Computed values

1. intermetallic TiCo2Ni3Al4 (P4mm): PET-OMat-S (machine-learned potential) G_VRH 68.34 GPa, modulus of elasticity (Hill average) 179.8 GPa, c11 204.1 GPa, c12 141.8 GPa, c13 138.9 GPa, c33 217.5 GPa
2. intermetallic NaSrBi (P-62m): sX-LDA calculated Eg 0.42 eV
3. intermetallic In2Sn5 (Immm), (010) slab, film thickness 11.2 Å: LDA E_vac − EF 4.17 eV
4. Cu2BiInSe4 (copper bismuth indium selenide) (I-42m), titanium replacing bismuth, substitution level 1/4: PBEsol (remark: doubtful) substitution energy -1.61 eV
5. Ga2SbS4 (I4/m), arsenic replacing antimony, substitution level 1/4: r2SCAN (remark: doubtful: the average over energy may be far from the value at the Fermi level itself, and can even change the other way) DOS within ~0.4 eV of EF 0.379 states/eV per atom
6. LaCuAlSi2 (lanthanum copper aluminum silicide) (I-4m2), (100) slab, film thickness 6.1 Å: HSEsol calculated Eg 0.00 eV
7. KMnCl3 (potassium manganese chloride) (P4/mbm): PBEsol (remark: not the ground state; doubtful) hole effective mass (harmonic mean over directions) 0.669 m_e
8. Hf3TaSe8 (hafnium tantalum selenide), neutral tantalum-on-hafnium antisite (site 2 of 2) in a sheet, 36-site supercell: PBEsol DOS within ~0.4 eV of EF 0.299 states/eV per atom
9. YAgTiS4 (Imma): HSE06 volume 22.1 Å3/atom
10. Na2ThAs2 (sodium thorium arsenide) (P-3m1), (10-11) slab, film thickness 17.2 Å: HSE06 ionization energy 4.70 eV
11. LiYS2 (lithium yttrium sulfide) (I41/amd), neutral yttrium-on-lithium antisite, 32-site supercell: HSE06 (remark: doubtful: a hybrid seldom loses a moment, so this one has probably kept a false state from its start) calculated maximum bandgap in the neighbourhood of the Fermi energy 2.239 eV, calculated occupied-unoccupied gap 0.000 eV, total magnetization of the cell 0.000 Bohr magnetons, largest on-site spin moment 0.000 Bohr magnetons
12. Cu4ZnCdGe2Se8 (Amm2): BEEF-vdW E_form -0.35 eV per atom
13. MnPt3O8 (manganese platinum oxide), antimony replacing platinum in a sheet, substitution level 1/9: r²SCAN+rVV10 electron affinity χ 6.08 eV
14. Zn2SnAs3 (Cc), neutral Sn vacancy, 36-atom cell, from the pure elements: SOGGA11 (remark: doubtful: it includes the strain energy of another functional's geometry) formation enthalpy 1.08 eV
15. intermetallic Ti3W4 (R-3m): PBEsol (remark: without LO-TO splitting) highest phonon wavenumber at q = 0 (without LO–TO splitting) 271 cm^-1
16. CdHg5Te6 (cadmium mercury telluride) (P31m): r2SCAN θD from the mean sound velocity 136.9 K